First-principles data

- single Mg atom on freestanding monolayer 1H-MoTe₂ with an O_Te substitutional defect in the upper face: rev-vdW-DF2 on r²SCAN+rVV10 geometries (remark: the same calculation in r2SCAN+rVV10 missed its lab check) adsorption energy at the most stable site, relative to the isolated atom (positive = bound) 1.12 eV, transition-state energy for penetration relative to the free atom 1.93 eV, most favourable site energy, adatom on the perfect sheet taken as zero -0.84 eV, ΔETS for passing through the sheet (ref. adatom on pristine sheet) 2.21 eV
- Mo (space group Im-3m), C-P pair (interstitial C and P on Mo's site), 108-site supercell: RPBE on rescaled r²SCAN geometries (remark: not checked against measurements; the interaction reaches far, so further shells and periodic images may matter) Eb of the most stable configuration found (Eb > 0 for attraction) 0.801 eV